DFT results

Task: estimate the a collision-limit estimate on ωB97M-V//PBE0-D3(BJ) result for the gas-phase reaction Hf(OMe)4(OH2) → Hf(OMe)4 + H2O (remark: not checked against measurements; at the collision or kT/h limit).
Answer: maximum possible log10 k∞ at 400 °C, k∞ in s⁻¹ 13.1

Q: What does a collision-limit estimate on ωB97M(2)//PBE0-D3(BJ) give for the gas-phase reaction MoF5(NEtMe) → MoF5 + NEtMe (remark: not checked against measurements)?
A: The maximum possible log10 k∞ at 200 °C, k∞ in s⁻¹ is -3.9, the maximum possible log10 k∞ at 300 °C, k∞ in s⁻¹ is 0.2 and the maximum possible log10 k∞ at 400 °C, k∞ in s⁻¹ is 3.1.

Task: estimate the r²SCAN+rVV10+SOC result for Ru_W–V_S complex in free-standing monolayer 2H-WS2 (remark: such values missed their lab check).
Answer: (+/0) thermodynamic transition level above the valence band edge -0.02 eV, (+/0) thermodynamic transition level below the conduction band edge 1.73 eV, CTL (+1/0) w.r.t. vacuum -5.74 eV, (0/-) thermodynamic transition level above the valence band edge 1.54 eV, (0/-) thermodynamic transition level below the conduction band edge 0.17 eV and CTL (0/-1) w.r.t. vacuum -4.18 eV

Task: estimate the r²SCAN+rVV10 result for polar orthorhombic ZrO2 (space group 29) with cation-site Mg at 6.25% and compensating O vacancies on 3.12% of the O sublattice ((111) film at 0% biaxial strain, one quasi-random Zr30Mg2O62 cell) (remark: not checked against measurements).
Answer: calculated band gap E_g (counting any defect levels) 4.17 eV

Task: estimate the r²SCAN+rVV10 result for a Hf atom (in C6H20HfN3O3Zr; bonded to 3 O, and to 2 O of the surface) of the adsorbed product of the step Hf-O-H* + Zr(NMe2)4 → Hf-O-Zr(NMe2)3* + HNMe2 (earlier: HfCl4 binds at O-H and loses Cl as HCl, then H2O replaces the grafted group's Cl with OH, releasing HCl (three times)) on hydroxylated α-cristobalite SiO2(101) (single silanols, 4.9 OH/nm²) (coverage 0.61 per nm²) (remark: the product may have lower forms).
Answer: smallest bonded Hf–O distance 1.92 angstrom, maximum Hf–O bond length 2.02 angstrom, shortest adsorbate–surface Hf–O distance 1.96 angstrom, maximum Hf–O bond distance to the substrate 2.30 angstrom and height z (z = 0 at the top heavy atom of the adsorbate-free surface) 1.2 angstrom

Task: estimate the rev-vdW-DF2 result for CCH2OH(ads) → CH2C(ads) + OH(ads) on Co(0001) (remark: this method missed its lab check).
Answer: activation barrier relative to the adsorbed reactant 0.65 eV

Q: What does DFT-LDA give for rock salt GaN with Ca on 4.17% of the cation sites and Nb on 2.08% of the cation sites (stress-free, one quasi-random Ga45Ca2NbN48 cell) (remark: the same calculation in r2SCAN+rVV10 missed its lab check)?
A: The relative energy with respect to the wurtzite phase is 747.7 meV per formula unit.

Q: What does DFT-LDA give for Ga,F-codoped polar orthorhombic ZrO2 (Pca2₁) with Ga on 12.5% of cation sites and F on 6.25% of anion sites (stress-free, one quasi-random Zr28Ga4O60F4 cell, uniform polarization reversal with oxygen crossing the cation planes, through Pbcm) (remark: not checked against measurements)?
A: The activation barrier for ferroelectric switching is 126.6 meV per formula unit, the E_reversed − E_initial (dopants fixed in place) is 14.7 meV per formula unit and the P_s = ΔP/2 along the c axis is 74.5 μC/cm2.